Simulation summary

crystal, case, functional, remark, minimum Si–Cl bond length [Å], longest Si-Cl bond distance [Å], interatomic distance between bonded Si atoms [Å], Si–O bond length to the surface [Å], height relative to the topmost heavy atom of the surface before adsorption [Å]
"bare, unpassivated (111) Cu2O", "Si atom (in Cl4Si2; bonded to 2 Cl and Si, and to O of the surface; one of 2 alike) of reacted Si2Cl6 (split into Cl4Si2 (on Cu and O) and 2 × Cl (on Cu)), 0.81 nm⁻² coverage", r2SCAN+rVV10, "another termination may be more stable; the surface is metastable, as it has a lower form; other products may be lower", 2.03, 2.14, 2.33, 1.61, 1.7